According to DD-r²SCAN, S substituting for O (S_O) in monoclinic Ga2O3 (on O bonded to 3 Ga at 1.91 Å on average, magnetization 1 μB per cell at charge +1 and 0 μB per cell at charge 0) (remark: one charge is never the lowest (negative U); such values missed their lab check) has a vertical emission energy for radiative capture of an electron by the defect in charge state +1 of 2.70 eV and an E_abs for electron photoemission to the conduction band from q = 0 (vertical) of 4.81 eV.
According to HISS, the H–W complex (H_i–W_Hf) in HfZrO4 (Pc, monoclinic) (total spin moment of 1 μB in the -2 charge state and 0 μB in the -3 charge state, with a metastable structure in the -2 charge state) (remark: the host also self-traps holes; such values missed their lab check) has a vertical emission energy for radiative capture of a hole by the defect in charge state -3 of 4.57 eV.
At the DFT-HSE06 level, the Si–Mg complex (Si_N–Mg_Si) in β-Si3N4 (N site, CN = 3 (Si), d_avg = 1.73 Å, M = 1 μB (q = 0), 0 μB (q = -1), metastable at q = -1) (remark: such energies were too low in their lab check) shows a vertical emission energy for radiative capture of an electron by the defect in charge state 0 of 1.04 eV, an E_abs for electron photoemission to the conduction band from q = -1 (vertical) of 2.77 eV, a vertical emission energy for radiative capture of a hole by the defect in charge state -1 of 3.00 eV and a vertical hole photoionization energy of the defect in charge state 0 of 4.73 eV.
At the HISS level, W on Hf's site next to a vacancy of O in monoclinic HfO2 (P21/c) (on the O site with 3 Hf neighbours at a mean 2.08 Å, net spin 2 μB at charge 0 and 3 μB at charge -1, in a metastable form at charge 0) (remark: the host also self-traps holes; such values missed their lab check) shows a vertical emission energy for radiative capture of a hole by the defect in charge state -1 of 3.88 eV and a vertical hole photoionization energy of the defect in charge state 0 of 6.05 eV.
At the DD-r²SCAN level, the vacancy–C complex (Vac_Si–C_Si) in 4H-SiC (h and k Si sites, moment 2 μB for q = 0 and 3 μB for q = -1, metastable structure for q = 0) (remark: may be a broken-symmetry spin state; the spin is unsure; such values missed their lab check) shows a vertical emission energy for radiative capture of an electron by the defect in charge state 0 of 1.75 eV, an E_abs for electron photoemission to the conduction band from q = -1 (vertical) of 2.24 eV, a vertical emission energy for radiative capture of a hole by the defect in charge state -1 of 1.27 eV and a vertical hole photoionization energy of the defect in charge state 0 of 1.75 eV.
At the DFT-r2SCAN level, the vacancy–Si complex (Vac_N–Si_Al) in wurtzite AlN (total magnetization (μB): 1 for q = +1, 0 for q = 0) (remark: such energies were too low in their lab check) shows a vertical emission energy for radiative capture of an electron by the defect in charge state +1 of 0.93 eV, an E_abs for electron photoemission to the conduction band from q = 0 (vertical) of 2.49 eV, a vertical emission energy for radiative capture of a hole by the defect in charge state 0 of 2.41 eV and a vertical hole photoionization energy of the defect in charge state +1 of 3.98 eV.
According to DFT-HSE06, the S–Al complex (S_Si–Al_Si) in c-Si (total magnetization (μB): 0 for q = +1, 1 for q = 0) (remark: such energies were too low in their lab check) has a vertical emission energy for radiative capture of an electron by the defect in charge state +1 of 0.17 eV, an E_abs for electron photoemission to the conduction band from q = 0 (vertical) of 0.50 eV, a vertical emission energy for radiative capture of a hole by the defect in charge state 0 of 0.64 eV and a vertical hole photoionization energy of the defect in charge state +1 of 0.96 eV.
At the DD-r²SCAN level, Mo on In's site next to a vacancy of In in bixbyite In2O3 (Ia-3) (on the In site with 6 O neighbours at a mean 2.18 Å and the In site with 6 O neighbours at a mean 2.19 Å, net spin 1 μB at charge +1 and 0 μB at charge 0) (remark: one charge is never the lowest (negative U); the host also self-traps holes; such values missed their lab check) shows a vertical emission energy for radiative capture of a hole by the defect in charge state 0 of 0.49 eV and a vertical hole photoionization energy of the defect in charge state +1 of 2.84 eV.
According to HISS, the Mo interstitial (Mo_i) in alpha-Al2O3 (R-3c, rhombohedral) (total magnetization (μB): 1 for q = +1, 0 for q = 0) (remark: such values missed their lab check) has a vertical emission energy for radiative capture of an electron by the defect in charge state +1 of 1.46 eV, an E_abs for electron photoemission to the conduction band from q = 0 (vertical) of 3.77 eV, a vertical emission energy for radiative capture of a hole by the defect in charge state 0 of 5.67 eV and a vertical hole photoionization energy of the defect in charge state +1 of 7.99 eV.
According to DFT-HSE06, B substituting for Si (B_Si) in sinoite (Si2N2O) (total magnetization (μB): 1 for q = 0, 0 for q = -1) (remark: such energies were too low in their lab check) has a vertical emission energy for radiative capture of an electron by the defect in charge state 0 of 4.46 eV, an E_abs for electron photoemission to the conduction band from q = -1 (vertical) of 6.24 eV, a vertical emission energy for radiative capture of a hole by the defect in charge state -1 of 0.35 eV and a vertical hole photoionization energy of the defect in charge state 0 of 2.14 eV.
At the DFT-HSE06 level, C on Si's site next to interstitial H in α-quartz SiO2 (P3221) (net spin 0 μB at charge +1 and 1 μB at charge 0, in a metastable form at charge +1) (remark: it has rearranged away from the named sites; one charge is never the lowest (negative U); such energies were too low in their lab check) shows a vertical emission energy for radiative capture of an electron by the defect in charge state +1 of 0.82 eV, an E_abs for electron photoemission to the conduction band from q = 0 (vertical) of 5.61 eV, a vertical emission energy for radiative capture of a hole by the defect in charge state 0 of 2.22 eV and a vertical hole photoionization energy of the defect in charge state +1 of 7.01 eV.
According to DFT-HSE06, Co substituting for Hf (Co_Hf) in zircon-type HfSiO4 (total magnetization (μB): 4 for q = -1, 3 for q = -2) (remark: such energies were too low in their lab check) has a vertical emission energy for radiative capture of an electron by the defect in charge state -1 of 3.73 eV, an E_abs for electron photoemission to the conduction band from q = -2 (vertical) of 5.68 eV, a vertical emission energy for radiative capture of a hole by the defect in charge state -2 of 1.56 eV and a vertical hole photoionization energy of the defect in charge state -1 of 3.52 eV.
According to DFT-HSE06, the P–Ca complex (P_N–Ca_Ga) in hexagonal GaN (total spin moment of 0 μB in the +3 charge state and 1 μB in the +2 charge state, with a metastable structure in the +2 charge state) (remark: it has rearranged away from the named sites; one charge is never the lowest (negative U); the same atoms are lower as another defect; a lower electronic state was found; such energies were too low in their lab check) has a vertical emission energy for radiative capture of an electron by the defect in charge state +3 of 0.41 eV and a vertical hole photoionization energy of the defect in charge state +3 of 2.81 eV.
At the DFT-HSE06 level, Co on Ti's site in rutile TiO2 (P42/mnm) (net spin 4 μB at charge -1 and 3 μB at charge -2) (remark: the spin is unsure; depends on the cell's size; the host also self-traps holes; such energies were too low in their lab check) shows a vertical emission energy for radiative capture of a hole by the defect in charge state -2 of 0.51 eV and a vertical hole photoionization energy of the defect in charge state -1 of 2.12 eV.
At the HISS level, Sb substituting for Y (Sb_Y) in cubic Y2O3 (Y site, CN = 6 (O), d_avg = 2.28 Å, M = 0 μB (q = 0), 1 μB (q = -1), metastable at q = 0) (remark: one charge is never the lowest (negative U); the host also self-traps holes; such values missed their lab check) shows a vertical emission energy for radiative capture of a hole by the defect in charge state -1 of 3.13 eV.
At the DFT-r2SCAN level, the vacancy–Ga complex (Vac_As–Ga_As) in zinc-blende GaAs (total spin moment of 1 μB in the 0 charge state and 0 μB in the -1 charge state, with a metastable structure in the -1 charge state) (remark: such energies were too low in their lab check) shows a vertical emission energy for radiative capture of an electron by the defect in charge state 0 of 0.39 eV, an E_abs for electron photoemission to the conduction band from q = -1 (vertical) of 0.72 eV, a vertical emission energy for radiative capture of a hole by the defect in charge state -1 of 0.23 eV and a vertical hole photoionization energy of the defect in charge state 0 of 0.57 eV.
According to DD-r²SCAN, As substituting for Te (As_Te) in zinc-blende CdTe (total magnetization (μB): 1 for q = 0, 0 for q = -1) (remark: one charge is never the lowest (negative U); such values missed their lab check) has a vertical emission energy for radiative capture of an electron by the defect in charge state 0 of 1.33 eV and a vertical hole photoionization energy of the defect in charge state 0 of 0.47 eV.
At the DD-r²SCAN level, C substituting for O (C_O) in m-ZrO2 (O site, CN = 4 (Zr), d_avg = 2.21 Å, M = 0 μB (q = 0), 1 μB (q = -1), metastable at q = 0) (remark: one charge is never the lowest (negative U); a lower electronic state was found; the host also self-traps holes; such values missed their lab check) shows a vertical emission energy for radiative capture of a hole by the defect in charge state -1 of 1.03 eV.
At the HISS level, the W–Sn complex (W_In–Sn_Ga) in InGaZnO4 (P2/m, monoclinic) (cation-ordered structure, In site coordinated by 6 O, average distance 2.19 Å, total magnetic moment 1 μB for q = +3 and 2 μB for q = +2) (remark: the same atoms are lower as another defect; the pair isn't bound at some charges; such values missed their lab check) shows a vertical emission energy for radiative capture of an electron by the defect in charge state +3 of 0.19 eV, an E_abs for electron photoemission to the conduction band from q = +2 (vertical) of 2.36 eV, a vertical emission energy for radiative capture of a hole by the defect in charge state +2 of 1.69 eV and a vertical hole photoionization energy of the defect in charge state +3 of 3.85 eV.
According to DFT-HSE06, Si substituting for La (Si_La) in A-type La2O3 (total spin moment of 1 μB in the 0 charge state and 0 μB in the -1 charge state, with a metastable structure in the 0 charge state) (remark: one charge is never the lowest (negative U); the host also self-traps holes; such energies were too low in their lab check) has a vertical emission energy for radiative capture of a hole by the defect in charge state -1 of 2.21 eV and a vertical hole photoionization energy of the defect in charge state 0 of 4.91 eV.
According to DFT-r2SCAN, As substituting for In (As_In) in cubic InP (F-43m, cubic) (total magnetization (μB): 0 for q = +2, 1 for q = +1) (remark: such energies were too low in their lab check) has a vertical emission energy for radiative capture of an electron by the defect in charge state +2 of 0.46 eV, an E_abs for electron photoemission to the conduction band from q = +1 (vertical) of 0.94 eV, a vertical emission energy for radiative capture of a hole by the defect in charge state +1 of 0.09 eV and a vertical hole photoionization energy of the defect in charge state +2 of 0.57 eV.
At the HISS level, Ge on Zn's site in ZnTe (F-43m) (net spin 0 μB at charge +2 and 1 μB at charge +1) (remark: such values missed their lab check) shows a vertical emission energy for radiative capture of an electron by the defect in charge state +2 of 1.53 eV, an E_abs for electron photoemission to the conduction band from q = +1 (vertical) of 2.26 eV, a vertical emission energy for radiative capture of a hole by the defect in charge state +1 of 0.37 eV and a vertical hole photoionization energy of the defect in charge state +2 of 1.10 eV.
At the HISS level, a Mg vacancy defect (Vac_Mg) in rock-salt MgO (total magnetization (μB): 4 for q = +2, 3 for q = +1) (remark: the spin is unsure; such values missed their lab check) shows a vertical emission energy for radiative capture of an electron by the defect in charge state +2 of 5.95 eV and a vertical hole photoionization energy of the defect in charge state +2 of 1.86 eV.
At the DD-r²SCAN level, F substituting for O (F_O) in alpha-BeO (total magnetization (μB): 1 for q = 0, 0 for q = -1) (remark: one charge is never the lowest (negative U); such values missed their lab check) shows a vertical emission energy for radiative capture of an electron by the defect in charge state 0 of 0.62 eV, an E_abs for electron photoemission to the conduction band from q = -1 (vertical) of 5.54 eV, a vertical emission energy for radiative capture of a hole by the defect in charge state -1 of 6.18 eV and a vertical hole photoionization energy of the defect in charge state 0 of 11.09 eV.